First-principles data

| crystal | space group | system | theory | remark | result | experiment |
|---|---|---|---|---|---|---|
| Rb4SeTe | R-3m | - | r2SCAN+D4 | doubtful | hole mass (harmonic mean over directions) 2.654 m_e | - |
| CsZnTlCl<sub>4</sub> | I4mm | - | r2SCAN+SOC | - | hole mass (harmonic mean over directions) 1.889 m_e | - |
| ordered K<sub>0.5</sub>Na<sub>1.5</sub>Te | P-4m2 | - | r²SCAN | - | volume 36 Å³/atom | - |
| Zr<sub>4</sub>PdPtSi<sub>4</sub> | C2/m | - | AM05 | - | density of states within about 0.4 eV of the Fermi level 0.574 states/eV per atom | - |
| BaSrCaWO<sub>6</sub> | F-43m | keeping the BaSrCaSeO<sub>6</sub> lattice | DD-r2SCANH | - | calculated smallest direct gap 5.291 eV | - |
| Sn<sub>8</sub>SSe<sub>6</sub>Te | Cmmm | - | GGA-PBEsol | - | lowest optical phonon at the zone centre (negative if imaginary) 32.84 cm⁻¹ | - |
| YPdGe<sub>2</sub> | R-3m | - | MACE-MPA-0 (machine-learned potential) | - | lowest optical phonon at the zone centre (negative if imaginary) 111.6 cm⁻¹ | - |
| MgSnP<sub>2</sub>O<sub>8</sub> | C2/m | biaxially strained by -1.5% in the (100) plane | r²SCAN | - | volume 11 Å³/atom | - |
| Au1 K4 Rb1 Sb2 | R-3m | - | PBEsol+D3 | - | lowest optical phonon at the zone centre (negative if imaginary) 36.28 cm⁻¹ | - |
| CaCu<sub>4</sub>In | F-43m | - | mBEEF | - | volume 16 Å³/atom | - |
| TaPd<sub>4</sub> | I4/m | - | AM05 | - | calculated band gap 0.0 eV | - |
| Pt5SnP | P4/mmm | - | HSE | - | formation energy -0.6 eV/atom | - |
| AgGa<sub>3</sub>As<sub>2</sub>Se<sub>2</sub> | P-4m2 | (110) in-plane biaxial strain of +2.4%, no out-of-plane cell relaxation | r²SCAN | - | lowest optical phonon at the zone centre (negative if imaginary) 32.49 cm⁻¹ | - |
| Hf<sub>3</sub>S<sub>2</sub>Se<sub>3</sub>Te | Cm | - | optPBE-vdW | - | volume 26 Å³/atom | - |
| BeCd4S5 | I-4 | at 2 GPa | r2SCAN+D3(BJ) | - | volume 22 Å³/atom | - |
| L12 ZrAl<sub>3</sub> | - | - | WC | - | density of states within about 0.2 eV of the Fermi level 0.459 states/eV per atom; mean Fermi velocity 7.116 10⁵ m/s | - |
| Sr4MnPdO6 | C2/m | - | optB86b-vdW | doubtful: it includes the strain energy of another functional's geometry | energy of mixing from Sr2MnO3 and Sr2PdO3 in the Immm structure -17.98 meV/atom | - |
| Au2Cu3In | P-6m2 | - | GGA-PBEsol | - | formation energy 0.1 eV/atom | - |
| chalcopyrite CuInS2 | I-42d | -1% biaxial strain in the (100) plane | MGGAC | - | calculated smallest direct gap 0.659 eV | unstrained CuInS2 (chalcopyrite, I-42d): band gap 1.5 eV (298 K) |
| MgCd<sub>4</sub>Se<sub>2</sub>Te<sub>3</sub> | R3m | pressure: 6 GPa | r²SCAN | - | calculated smallest direct gap 0.991 eV | - |
| BaTiAs2 | P63/mmc | +2.4% biaxial strain in the (0001) plane | LDA (VWN) | - | density of states within about 0.2 eV of the Fermi level 0.344 states/eV per atom | - |
| MgCdTeS | Pm | - | HSE | - | calculated band gap 1.9 eV | - |
| ordered Si<sub>0.5</sub>Ge<sub>0.5</sub> | Amm2 | +4.5% shear, axes [100] and [001] | HSE | - | calculated band gap 0.7 eV | Si0.5Ge0.5 (alloy, amorphous): optical gap 1.45 eV (film, hydrogenated a-Si,Ge:H, about 50 at.% Ge, glow discharge, Tauc plot) |
| CaY<sub>2</sub>Cu<sub>2</sub>Au | I4mm | - | MACE-MPA-0 (machine-learned potential) | - | shear modulus (Hill average) 28.85 GPa; Young's modulus (Hill average) 73.78 GPa; elastic constant C11 99.49 GPa; elastic constant C12 31.87 GPa; elastic constant C13 35.81 GPa; elastic constant C33 93.89 GPa | - |